DFT results

CoNiCu2 (P4mm, #99) by SCAN (remark: doubtful: it includes the strain energy of another functional's geometry) -> E_form 0.06 eV per atom